Computed values

Q: What does PBEsol+DMFT give for HfTi2Zn3 (space group P-3m1)?
A: The largest local d moment surviving at long times in the paramagnet is 0.216 μB, the largest instantaneous d-electron local moment is 1.736 μB and the quasiparticle mass enhancement is 1.234.

Q: What does PBEsol+DMFT give for Co₃Al (space group #139)?
A: The largest local d moment surviving at long times in the paramagnet is 1.492 μB, the largest instantaneous d-electron local moment is 1.822 μB and the quasiparticle mass enhancement is 3.813.

Task: estimate the PBEsol+DMFT result for ZrCo₂P₂ (space group #164) (+2% uniaxial strain along [11-20]).
Answer: largest local d moment surviving at long times in the paramagnet 0.142 μB, largest instantaneous d-electron local moment 1.387 μB and quasiparticle mass enhancement 1.237

Q: What does PBEsol+DMFT give for Hg2MnZnS2Se2 (space group Cm) (remark: not the ground state)?
A: The largest local d moment surviving at long times in the paramagnet is 4.811 μB and the largest instantaneous d-electron local moment is 4.831 μB.